{"compound": "Tb3Zn11", "space_group": "Immm", "method": "DFT (r2SCAN)", "reflectance at 450 nm [%]": 58, "reflectance at 550 nm [%]": 55, "reflectance at 633 nm [%]": 63, "reflectance at 650 nm [%]": 63}
{"compound": "Co1 N1 Ni2 Zn1", "space_group": "P4/mmm", "method": "DFT (r2SCAN)", "reflectance at 450 nm [%]": 36, "reflectance at 550 nm [%]": 40, "reflectance at 633 nm [%]": 44, "reflectance at 650 nm [%]": 45}
{"compound": "Al4 Ca5 Ga1 Si5", "space_group": "P-6m2", "method": "DFT (r2SCAN)", "reflectance at 450 nm [%]": 44, "reflectance at 550 nm [%]": 39, "reflectance at 633 nm [%]": 37, "reflectance at 650 nm [%]": 36}
{"compound": "Fe2 Ga1 Pt1", "space_group": "P4/mmm", "method": "DFT (r2SCAN)", "reflectance at 450 nm [%]": 50, "reflectance at 550 nm [%]": 56, "reflectance at 633 nm [%]": 59, "reflectance at 650 nm [%]": 60}